First-principles data

When dissociation of adsorbed Si2H6 into SiH3SiH2* and H* on the Ru/Si-terminated (110) surface of CsCl-type RuSi at an O precoverage of 13.4 nm⁻² (0.97 nm² cell) is calculated with RPBE//rev-vdW-DF2 (remark: the layer has a lower arrangement that the search missed; the saddle has no imaginary mode on a rigid slab; the surface itself rearranges; may include a further rebuilding of the surface; any barrier to entering the layer is left out; DFT didn't follow the whole path), the energy of the transition state relative to the gas-phase reactant is 0.85 eV. When the reaction of Sn(CH3)F3 with HF to form SnF4 and CH4 in the gas phase is calculated with ωB97M-V//ωB97X-D3(BJ), the Eckart tunneling factor at the highest transition state (100 °C) is 2.9, the Eckart tunneling factor at the highest transition state (200 °C) is 1.9, the Eckart tunneling factor at the highest transition state (300 °C) is 1.5 and the Eckart tunneling factor at the highest transition state (400 °C) is 1.3. We ran PBEsol on rescaled r2SCAN geometries on N bound to a monovacancy in Au [Fm-3m, No. 225] (N next to 3 Au, including the vacancy's formation, N taken from N2 gas) (remark: not checked against measurements) and found that its solution energy (without zero-point energy) is 4.01 eV and its solution energy (with zero-point energy from r2SCAN) is 4.01 eV. When the reaction H2O2* → 2 OH* on Mo(110) precovered with 8.9 Cl per nm² (1.12 nm² cell) is calculated with harmonic transition-state theory on RPBE//rev-vdW-DF2 (remark: the layer rearranges into a higher form than its reference, and a lower one may exist; the barrier may be too high, as the path starts above the reactants' lowest state; the saddle is mainly another motion than the bond's breaking), the log10 of the backward rate constant in s⁻¹ (300 °C, per site at unit coverages) is -27.9. When Ca on Al's site next to Zr on Al's site in wurtzite AlN [P63mc] (charge -1, spin 1/2, about Cs symmetry, nucleus: Al with 4 N at 1.84 to 1.90 Å, 3.21 Å from the atom with the most spin, mean of 2 alike) is calculated with r2SCAN on HSE06 geometries (remark: the isotropic part lacks core polarization), the isotropic ²⁷Al hyperfine coupling a is 39.8 MHz and the axial ²⁷Al hyperfine coupling b (A∥ = a + 2b) is 2.02 MHz. When the fragmentation of adsorbed WO2 into adsorbed WO and one oxygen adatom on the Si-terminated (112) face of tetragonal WSi2 with silicon predeposited at an areal density of 16.9 atoms/nm² (1.24 nm² cell) is calculated with harmonic transition-state theory on optB88-vdW//rev-vdW-DF2 (remark: the same calculation in rev-vdW-DF2 missed its lab check on clean surfaces' barriers; the layer has a lower arrangement that the search missed; the surface itself rearranges), the log10 of the reaction probability per collision from the gas (300 °C) is 0.0. When a short-circuited RhAl/PbZr0.5Ti0.5O3/RhAl (001) heterostructure with Rh-terminated RhAl and with PbZr0.5Ti0.5O3 in the tetragonal P4mm phase (16 cation planes thick, ending in (Zr,Ti)O2 below and PbO above, ordered alloy, CsCl-type RhAl strained to fit the film, abrupt single-domain model) is calculated with LDA on r2SCAN+rVV10 geometries (remark: not checked against measurements; the electrode is strained by up to 5.2%), the energy difference between the polarities (polarized up minus down) is 0.10 J/m². When an O atom (neighbours Ga at 1.87 Å (which has 4 O), Zn at 1.97 Å (4 O), Zn at 2.03 Å (4 O), Zn at 2.43 Å (5 O); 2.29 Å from the defect) at an O vacancy (charge +2; the missing O was bonded to 1 Ga and 2 Zn; nearest metals Zn at 2.0 Å, Ga at 2.0 Å, Zn at 2.2 Å, Ga at 3.2 Å and Zn at 3.2 Å) in amorphous Ga-Zn-O with Ga:Zn = 1:2 (1 eV broadening, energy scale calibrated to ZnO's measured peak) is calculated with r2SCAN with a full core hole (remark: not checked against measurements; a learned potential made the glass; includes a lasting rearrangement of the glass), the peak cross-section of the O K-edge absorption (1st of 2 peaks) is 1.03 Mb and the peak cross-section of the O K-edge absorption (2nd of 2 peaks) is 0.74 Mb. We ran optB88-vdW//rev-vdW-DF2 on Mo(N(CH3)2)4 adsorbed on Si-terminated tetragonal MoSi2(112) precovered with 4.8 I per nm² (1.65 nm² cell) (remark: the same calculation in rev-vdW-DF2 missed its lab check on clean surfaces; includes a transfer of charge that depends on the cell, and is probably overstated; an adsorbed state may be short-lived; it binds differently on the clean surface) and found that its change in adsorption energy from the clean surface (positive if weaker) is 1.37 eV. We ran r2SCAN on a Ga atom (bonded to 5 O; 3.82 Å from the defect) at interstitial H (charge -1; as a hydroxyl; nearest metals Ga at 2.4 Å, Ga at 2.4 Å, Ga at 2.9 Å, Ga at 3.3 Å and Ga at 3.4 Å) in amorphous Ga2O3 (remark: such values missed their lab check; a learned potential made the glass; metals trap two of the electrons; includes a lasting rearrangement of the glass) and found that its quadrupole coupling C_Q of ⁷¹Ga is -24.5 MHz and its field-gradient asymmetry η is 0.76. When an ordered monolayer of the thiol C11H22S (R-SH → RS* + ½ H2, R = undec-10-enyl) on bare (100)-oriented copper surface (4.51 molecules per nm², 2 per cell) is calculated with BEEF-vdW on rev-vdW-DF2 geometries (remark: not checked against measurements), the work function of the uncoated surface is 4.73 eV. We ran ωB97X-D3(BJ) on gaseous AsMe2(NEt2) (name: (diethylamino)dimethylarsine) and found that its zero-point energy is 5.849 eV. When a surface Y atom (bonded to 5 O, and to O of the adsorbate; 1.2 Å below the adsorbate-free surface's top heavy atom) beside the adsorbed product of the step OH* + CF3COOH → O2CCF3* + H2O on bixbyite (Ia-3) Y2O3 with a hydroxylated (111) face carrying bridging OH at an areal density of 3.1 nm⁻² (coverage 0.52 per nm²) is calculated with HSE06 ΔSCF on r2SCAN+rVV10 geometries (remark: its lab check passed, but had no case like this; the product may have lower forms; less sure for a transition metal in a compound), the core-level Y 3d5/2 binding-energy shift (relative to the substrate's own line) is 0.70 eV. We ran PBEsol on a single tungsten adatom at a close-packed step of V(110) (remark: the same calculation in r2SCAN+rVV10 missed its lab check on barriers; the adatom is metastable, as it's lower once it enters or rearranges the surface) and found that its hopping barrier on the upper terrace is 0.313 eV, its hopping barrier along the step's foot is 0.325 eV, its barrier for descending the step by a hop, from its upper edge is 1.941 eV, its Ehrlich-Schwoebel barrier by a hop (descent saddle less terrace saddle) is 1.487 eV, its barrier for descending the step by exchange, from its upper edge is 0.122 eV and its Ehrlich-Schwoebel barrier by exchange (descent saddle less terrace saddle) is -0.332 eV. We ran r2SCAN ΔSCF on r2SCAN+rVV10 geometries on a Mo atom (in ClMoO2; bonded to 2 O and Cl, and to N and O of the surface) of the adsorbed product of the step N-H* + MoO2Cl2 → N-MoO2Cl* + HCl on aminated monoclinic HfO2(001), with 3.8 bridging NH2 and 3.8 bridging OH per nm² (coverage 0.95 per nm²) (remark: not checked against measurements; the surface is metastable, as it has a lower form; the product may have lower forms; less sure, as electrons probably drifted into a level that the hole pulls down; less sure for a transition metal in a compound) and found that its core-level Mo 3d5/2 binding-energy shift (relative to Mo bonded to 2 O and 2 Cl in gaseous MoO2Cl2) is -3.14 eV and its final-state (screening) part of the Mo 3d5/2 shift (relative to Mo bonded to 2 O and 2 Cl in gaseous MoO2Cl2) is -1.82 eV. We ran HSE06 on r2SCAN geometries on an O atom (bonded to 3 In; 3.60 Å from the defect) at an O vacancy (charge +2; the missing O was bonded to 4 In; nearest metals In at 2.3 Å, In at 2.7 Å, In at 2.7 Å, In at 2.9 Å and In at 3.5 Å) in amorphous In-Zn-O with In:Zn = 5:1 (remark: such values missed their lab check; a learned potential made the glass; includes a lasting rearrangement of the glass) and found that its quadrupole coupling C_Q of ¹⁷O is 3.94 MHz. When an ordered monolayer of the carboxylic acid C13H26O2 (R-COOH → RCOO* + ½ H2, R = dodecyl) on bare (111)-oriented aluminum surface (4.84 molecules per nm², 1 per cell) is calculated with BEEF-vdW on rev-vdW-DF2 geometries (remark: not checked against measurements; a thicker slab binds a little more weakly), the reaction energy per molecule (from the uncoated surface and the gas, negative if favourable) is -2.32 eV. We ran r2SCAN on a free-standing 1.2 nm thick (10-10) film of TaSi2 [P6222] (17 atomic layers, both faces Si-terminated and cut 0.66 Å above the next Si layer) and found that its density of states at the Fermi level is 0.498 states/(eV atom). When the reaction Ni(CH2CHCH2)(Cp)* → Ni(CH2CCH2)(Cp)* + H* on Ni-terminated δ-Ni2Si(100) (axes b < a < c) precovered with 22.9 Ni per nm² (1.05 nm² cell) is calculated with harmonic transition-state theory on RPBE//rev-vdW-DF2 (remark: the program warned about an electronic state; may be too fast, as any rise to the separated fragments isn't counted), the log10 of the reaction probability per collision from the gas (300 °C) is -0.1. We ran PBEsol on a 4-atom Nb nanocluster on the (101) face of α-cristobalite SiO2 carrying 2.4 Me3SiO groups/nm² and 2.4 OH groups/nm² (lowest form found, unreacted with the surface) (remark: the same calculation in r2SCAN+rVV10 missed its lab check; may include a change of the surface itself; an atom lies within the surface; rests on an intact structure that is metastable against reacting with the surface) and found that its energy per atom relative to the bulk metal is 3.25 eV. We ran LAK ΔSCF on r2SCAN geometries on a Ga atom (neighbours O at 1.82, 1.82, 1.82 and 1.91 Å; nearest metal Zn at 3.04 Å; 2.25 Å from the defect) at an O vacancy (charge +2; the missing O was bonded to 2 In, 1 Ga and 1 Zn; nearest metals In at 2.1 Å, Ga at 2.2 Å, In at 2.3 Å, Zn at 2.6 Å and In at 3.2 Å) in amorphous In-Ga-Zn oxide (In:Ga:Zn = 2:3:1) (remark: not checked against measurements; a learned potential made the glass; without the cell's charged background, about 0.2 eV higher per unit of positive charge) and found that its core-level Ga 2p binding-energy shift (relative to its element's mean in the defect-free film) is 0.07 eV. We ran PBEsol on r2SCAN geometries on Ga migration by the vacancy mechanism in RhAl [Pm-3m] (on Al's site, paired with a vacancy of Al, rich limits set by the pure elements or spontaneous vacancies, ignoring other compounds) (remark: the same calculation in r2SCAN missed its lab check; diffusion in real samples may be far faster) and found that its activation energy of diffusion with equilibrium vacancies (Rh-rich) is 2.08 eV and its activation energy of diffusion with equilibrium vacancies (Al-rich) is 4.02 eV. When O_i near the interfaces of Hf0.5Zr0.5O2 with a SiO2 interlayer on Si(001) (1.5 Å into the amorphous SiO2 from interface 3, the second interface of SiO2 with Hf0.5Zr0.5O2, bonded to 1 O + 1 Si at charge 0, bonded to 2 Si at charge -2, Fermi level at the VBM of Si, against O2 molecules) is calculated with HSE06 (remark: one site in one model; not converged with the cell's size; not checked against measurements), the formation energy (charge -1) is 0.76 eV and the formation energy (charge -2) is -0.51 eV. We ran PBE0-D3(BJ)//ωB97X-D3(BJ) on gaseous Cu(nacnac)(PF3) (name: (N,N'-dimethyl-2,4-pentanediiminato)(trifluorophosphine)copper) (remark: not checked against measurements) and found that its vertical ionization energy is 6.79 eV, its adiabatic ionization energy is 6.64 eV, its adiabatic electron affinity is 0.12 eV and its anion vertical detachment energy is 2.69 eV.